First-principles data

[r²SCAN+rVV10] non-crystalline SiOₓ of composition x = 1.5 (Si44O66 cell), one He atom, at one cell's bottleneck, in a ring of 10 Si and 9 O atoms, centred 2.55 Å from the nearest atom of the undisturbed glass, closest contact He to O 2.58 Å (remark: the glass is a bond-switching model): jump distance = 3.5 Å, max. net displacement of a matrix atom in the diffusion jump = 0.0 Å, migration energy Em for that individual jump from its shallower side, computed with coarser settings = 0.05 eV, energy barrier for that single jump from its lower-energy side at coarser settings = 0.05 eV
[r²SCAN+rVV10] amorphous SiBCN containing 8 atomic percent hydrogen (modeled as Si28B24N54C8H10), one NO molecule, at one cell's bottleneck, in a ring of 5 Si, 2 B and 7 N atoms, centred 1.27 Å from the nearest atom of the undisturbed glass, closest contact N to H 2.08 Å (remark: the glass is a bond-switching model; the search can miss sites where the gas takes an electron or reacts; for the intact gas, which may also react with the glass): jump distance = 6.2 Å, max. net displacement of a matrix atom in the diffusion jump = 0.1 Å
[r²SCAN+rVV10] Na2Si2O5 in non-crystalline form, one H2 molecule, at one cell's bottleneck, in a ring of 3 Na, 3 Si and 6 O atoms, centred 0.63 Å from the nearest atom of the undisturbed glass, closest contact H to O 1.94 Å (remark: a learned potential made the glass; bonds of the glass change; the top is approximate, as no saddle converged): jump distance = 4.4 Å, max. net displacement of a matrix atom in the diffusion jump = 1.1 Å, migration energy Em for that individual jump from its shallower side, computed with coarser settings = 0.25 eV, energy barrier for that single jump from its lower-energy side at coarser settings = 0.84 eV
[r²SCAN+rVV10] a-Si:H (10% H, H12Si108 cell), one Xe atom, at one cell's bottleneck, in a ring of 15 Si atoms, centred 1.26 Å from the nearest atom of the undisturbed glass, closest contact Xe to H 2.64 Å (remark: a learned potential made the glass): jump distance = 2.4 Å, max. net displacement of a matrix atom in the diffusion jump = 2.1 Å, migration energy Em for that individual jump from its shallower side, computed with coarser settings = 0.45 eV, energy barrier for that single jump from its lower-energy side at coarser settings = 1.28 eV